DFT results

Within DFT-r2SCAN, CaNi4Ga2 (P42/mnm) is found to have a net magnetic moment of 0.0 μB per atom.

LuY3Cu4Ge2Si2 (Cmcm) was studied in r2SCAN+rVV10, where its net magnetic moment equals 0.0 μB per atom.

Within r2SCAN+rVV10, GaNbSbO5 (Pbam) is found to have a net magnetic moment of 0.0 μB per atom.

Ir3Pt2P2 (I4_1/amd) was studied in r2SCAN+rVV10, where its net magnetic moment equals 0.0 μB per atom.

Cs2KMnH6 (I4/mmm) was studied in DFT-r2SCAN, where its net magnetic moment equals 0.4 μB per atom.

Hg3BeS4 (P2/c) was studied in r2SCAN+rVV10, where its net magnetic moment equals 0.0 μB per atom.

Within DFT-r2SCAN, Al2WO6 (P-31m) is found to have a net magnetic moment of 0.0 μB per atom.

Within DFT-r2SCAN, Ba3ScRhBi4 (P-4m2) is found to have a net magnetic moment of 0.0 μB per atom.

Within DFT-r2SCAN, Mn2FeS3 (P4/nmm) is found to have a net magnetic moment of 0.0 μB per atom.

La2PdS5 (Pmc2_1) was studied in r2SCAN+rVV10, where its net magnetic moment equals 0.0 μB per atom.

Within DFT-r2SCAN, KTiCd5 (P-1) is found to have a net magnetic moment of 0.0 μB per atom.

Within DFT-r2SCAN, Sr5CoP4 (Pnma) is found to have a net magnetic moment of 0.0 μB per atom.